Computed values

rock salt zirconium monocarbide, dilute substitutional O impurity at the C site (O_C)
functional: r2SCAN meta-GGA
remark: with a chemical potential of -1.29 eV for the replaced atom
enthalpy of solution from the pure element: -6.03 eV

L12 Fe₃Ge, dilute Nb dopant
functional: r2SCAN meta-GGA
remark: it replaces Fe; with a chemical potential of -0.1 eV for the replaced atom
enthalpy of solution from the pure element: -0.09 eV

TiRu₃O₈ [Immm], dilute substitutional B impurity at the O site (B_O)
functional: r2SCAN meta-GGA
remark: with a chemical potential of -1.79 eV for the replaced atom
enthalpy of solution from the pure element: 1.88 eV

χ-WCo₃, dilute Sn dopant
functional: r2SCAN meta-GGA
remark: it replaces W; with a chemical potential of 0.0 eV for the replaced atom
enthalpy of solution from the pure element: 1.05 eV

CaPdIn [Pnma], dilute Y dopant
functional: r2SCAN meta-GGA
remark: it replaces Ca; with a chemical potential of -1.05 eV for the replaced atom
enthalpy of solution from the pure element: -1.36 eV

Pd₃Te₂ [Cmcm], dilute Sb dopant
functional: r2SCAN meta-GGA
remark: it replaces Te; with a chemical potential of -0.46 eV for the replaced atom
enthalpy of solution from the pure element: -0.81 eV

rock-salt TiN [Fm-3m], dilute Zr solute on Ti's site
functional: r2SCAN meta-GGA
remark: with a chemical potential of -2.86 eV for the replaced atom
enthalpy of solution from the pure element: -2.31 eV

CsCl-type RuSi [Pm-3m], dilute Mo solute
functional: r2SCAN meta-GGA
remark: it replaces Ru; with a chemical potential of -0.78 eV for the replaced atom
enthalpy of solution from the pure element: 0.07 eV

Ta2N [P-31m], dilute Co solute
functional: r2SCAN meta-GGA
remark: it replaces Ta; with a chemical potential of -0.39 eV for the replaced atom
enthalpy of solution from the pure element: 2.00 eV

Zr3AlN [Cmcm], dilute As solute
functional: r2SCAN meta-GGA
remark: it replaces Al; with a chemical potential of -1.34 eV for the replaced atom
enthalpy of solution from the pure element: -2.99 eV

L12 Cu₃Au, dilute Ta dopant
functional: r2SCAN meta-GGA
remark: it replaces Au; with a chemical potential of -0.17 eV for the replaced atom
enthalpy of solution from the pure element: 1.26 eV

Nb₂PdS₆ [C2/m], dilute Si dopant
functional: r²SCAN+rVV10
remark: it replaces Pd; with a chemical potential of -0.91 eV for the replaced atom
enthalpy of solution from the pure element: -0.57 eV

Cu3Al [Pmmn], dilute Sr solute
functional: r2SCAN meta-GGA
remark: it replaces Al; with a chemical potential of -0.69 eV for the replaced atom
enthalpy of solution from the pure element: 2.68 eV

rock salt scandium monosulfide, dilute substitutional C impurity at the S site (C_S)
functional: r2SCAN meta-GGA
remark: with a chemical potential of -4.1 eV for the replaced atom
enthalpy of solution from the pure element: -2.24 eV

indium (In) [I4/mmm], dilute Co dopant
functional: r2SCAN meta-GGA
remark: it replaces In
enthalpy of solution from the pure element: 1.58 eV
solution energy E_sol at solute saturation: 1.62 eV
solute relaxation volume: -19.4 Å³ per solute atom
magnetic moment of the solute atom: 2.0 Bohr magnetons

Co3Ru [P-6m2], dilute Sr solute
functional: r2SCAN meta-GGA
remark: it replaces Co; with a chemical potential of 0.0 eV for the replaced atom
enthalpy of solution from the pure element: 3.65 eV